Computed values

formula & symmetry & system & method & CQ(¹⁴N) [MHz] & ∫(ρ↑ − ρ↓) dV over the atom's Voronoi cell [electrons] \\
\hline
beta-Si3N4 & P63/m & Y on Si's site, charge +1, spin 1, about Cs symmetry, nucleus: N with 3 Si at 1.74 to 1.78 Å, 2.78 Å from the atom with the most spin, mean of 2 alike & r2SCAN on HSE06 geometries & -1.26 & 0.118 \\
2H-aluminum nitride & - & vacancy on the Al sublattice paired with H at an interstitial site, charge -1, spin 1/2, about Cs symmetry, nucleus: N with 3 Al at 1.87 Å, with the most spin & r2SCAN on HSE06 geometries & 4.69 & 0.699 \\